Computed values

Task: estimate the DD-RSH-CAM result for Mo in an interstitial position (Moᵢ) in hexagonal lanthana (remark: a lower state may be missing; less sure for a partly filled d or f shell; r2SCAN misplaces the host's 4f levels; an unsure finite-size correction; a charge may not be stable; the host's gap may be too wide; this method missed its lab check).
Answer: (+6/+5) level relative to the valence band maximum 2.21 eV and (+6/+5) level's depth below the conduction band minimum 4.07 eV

Task: estimate the HSE06 result for a single tungsten vacancy in a freestanding 2H-WS₂ monolayer at a biaxial tensile strain of 2% (remark: such values missed their lab check).
Answer: (-1/-2) level relative to the valence band maximum 2.03 eV, (-1/-2) level's depth below the conduction band minimum -0.15 eV and ε(-1/-2) vs. vacuum -4.00 eV

Experiment gives GaN (P63mc) a defect level above the valence band of 1.8 eV (for Mn, acceptor ionization energy) and a defect level below the conduction band of 1.9 eV (film, for Mn, acceptor, optical threshold, approximate, optical absorption).
Q: What does DD-r²SCAN give for substitutional Mn on the Ga site (MnGa) in GaN (gallium(III) nitride) (net spin 4 μB at charge 0 and 5 μB at charge -1)?
A: The (0/-1) level relative to the valence band maximum is 1.76 eV and the (0/-1) level's depth below the conduction band minimum is 1.93 eV.

Q: What does HSE06 give for interstitial Ta in monoclinic HfO2 (space group P21/c) (net spin 0 μB at charge +5 and 1 μB at charge +4) (remark: the same atoms are lower as another defect; an unsure charge correction)?
A: The (+5/+4) level relative to the valence band maximum is 2.21 eV and the (+5/+4) level's depth below the conduction band minimum is 3.51 eV.

Task: estimate the r²SCAN+rVV10 result for Cl_Se adjacent to V_Se in the same Se plane, free-standing 2H-WSe₂ single layer (remark: such values missed their lab check).
Answer: (+1/0) level relative to the valence band maximum 0.63 eV, (+1/0) level's depth below the conduction band minimum 1.07 eV, ε(+1/0) vs. vacuum -4.72 eV, (0/-1) level relative to the valence band maximum 1.55 eV, (0/-1) level's depth below the conduction band minimum 0.15 eV and ε(0/-1) vs. vacuum -3.79 eV

Q: What does DD-RSH-CAM give for substitutional Ru on the Ga site (RuGa) in GaSb (gallium antimonide) (remark: an unsure finite-size correction; spin-orbit coupling matters here, and is left out; less sure for a partly filled d or f shell; not converged with the cell's size)?
A: The (+1/0) level relative to the valence band maximum is 0.14 eV and the (+1/0) level's depth below the conduction band minimum is 0.87 eV.

Task: estimate the dielectric-dependent range-separated hybrid r²SCAN result for a vacancy of S in free-standing monolayer PdS2 (pentagonal) (remark: such values missed their lab check).
Answer: (-1/-2) level relative to the valence band maximum 2.90 eV, (-1/-2) level's depth below the conduction band minimum -0.14 eV and ε(-1/-2) vs. vacuum -3.63 eV

Task: estimate the r2SCAN result for substitutional Ta on the Si site (TaSi) in zinc blende SiGe (an ordered alloy, in its lowest form at each charge) (remark: one charge would lose its carrier to a band; not checked against measurements).
Answer: (+1/0) level relative to the valence band maximum -0.21 eV, dε(+1/0)/dP, referenced to the VBM 80 meV/GPa and ∂(E_CBM − ε(+1/0))/∂P -97 meV/GPa

Q: What does HSE06 give for Li on Zn's site next to W on In's site in InGaZnO4 (space group P2/m) (with its cations ordered, in its lowest form at each charge) (remark: not checked against measurements)?
A: The (+1/0) level relative to the valence band maximum is 3.01 eV, the dε(+1/0)/dP, referenced to the VBM is -16 meV/GPa and the ∂(E_CBM − ε(+1/0))/∂P is 39 meV/GPa.

Task: estimate the r²SCAN with HSE06 band edges result for Ta in an interstitial position (Taᵢ) in AlN (aluminum nitride) (remark: a lower state may be missing; spin-orbit coupling matters here, and is left out; less sure for a partly filled d or f shell; an unsure finite-size correction; the host's gap may be too narrow).
Answer: (+3/+2) level relative to the valence band maximum 3.03 eV and (+3/+2) level's depth below the conduction band minimum 2.56 eV

Task: estimate the HSE06 result for H in an interstitial position (Hᵢ) in Al₃YN₄ (space group Cm) (an ordered alloy) (remark: a lower state may be missing; the host's gap may be too narrow).
Answer: (+1/-1) level relative to the valence band maximum 3.01 eV and (+1/-1) level's depth below the conduction band minimum 0.73 eV

Task: estimate the r2SCAN result for an extra Zn atom in organosilicate glass (SiCOH) with one methyl group to each Si (mean over cells' lowest sites) (remark: not checked against measurements; the glass is a bond-switching model).
Answer: (+2/0) level relative to the valence band maximum 1.81 eV